First-principles data

Crystal & Case & Theory & Remark & Result \\
\hline
Si(110):H (1 H per top Si) & etch step (*Si)(*SiH)SiF2 + HF(g) → (*SiH)SiF3 + *SiH (HF breaking the Si-Si back bond; once the site has reacted with 1 HF), cell area 1.25 nm² & transition-state theory on r2SCAN+rVV10 & this method missed its lab check on barriers; a higher saddle may lie on the way & log10 of the forward rate per vacant site (s⁻¹) from the gas at a reactant partial pressure of 1 Torr and 25 °C -12.3; log10 of the forward rate per vacant site (s⁻¹) from the gas at a reactant partial pressure of 1 Torr and 250 °C -5.9; log10 of the forward rate per vacant site (s⁻¹) from the gas at a reactant partial pressure of 1 Torr and 600 °C -2.4; common logarithm of the rate coefficient in s⁻¹ for crossing the barrier from the adsorbed state at 25 °C -7.6; common logarithm of the rate coefficient in s⁻¹ for crossing the barrier from the adsorbed state at 250 °C 0.6; common logarithm of the rate coefficient in s⁻¹ for crossing the barrier from the adsorbed state at 600 °C 5.0 \\
silanol-terminated SiO$_2$(101) in the α-cristobalite structure, α$_{OH}$ = 4.9 OH/nm² (single silanols only) & reaction O-HfBr3* + H → O-HfBr2* + HBr (ligand's removal by a hydrogen atom; following O-H* + HfBr4 → O-HfBr3* + HBr; the grafted Hf is bonded to one O and one OH of the surface), 1.63 nm² supercell & transition-state theory on ωB97M-V//r2SCAN+rVV10 & not checked against measurements; a lower path may exist; the products lie above the transition state & log10 of the rate in s⁻¹ per unoccupied site for gas-phase reactant at 1 Torr crossing the barrier at 100 °C -5.4; log10 of the rate in s⁻¹ per unoccupied site for gas-phase reactant at 1 Torr crossing the barrier at 200 °C -3.2; log10 of the rate in s⁻¹ per unoccupied site for gas-phase reactant at 1 Torr crossing the barrier at 300 °C -1.8; log10 of the rate in s⁻¹ per unoccupied site for gas-phase reactant at 1 Torr crossing the barrier at 400 °C -0.8 \\